We ran PET-OMat-S (machine-learned potential) on Li3Mg3Ag2 [Amm2] (remark: without LO-TO splitting) and found that its top zone-centre optical mode is 362 1/cm.

We ran DFT (r2SCAN) on NiO [P4$_{2}$/mmc] (uniaxial strain ∥ [100]: +2%) and found that its ΔE vs. the undeformed cell is 3.212 meV atom⁻¹ and its uniaxial stress (tension positive) is 5.251 GPa.

We ran GFN1-xTB (tight binding) on CuPt-ordered Ga$_{0.5}$Al$_{0.5}$As [R3m] (uniaxial strain ∥ [0001]: -3%) (remark: without LO-TO splitting) and found that its top zone-centre optical mode is 338 1/cm.

We ran DFT (LDA) on rhombohedral LaO₆RuSr₂ [R3̄] (remark: doubtful: it includes the strain energy of another functional's geometry) and found that its heat of formation is -2.68 eV/atom.